1. Sn2GeSiO8 (C2), -1.5% biaxial strain in the (001) plane, other dimensions held: DFT (PBE) electron effective mass 0.47 m_0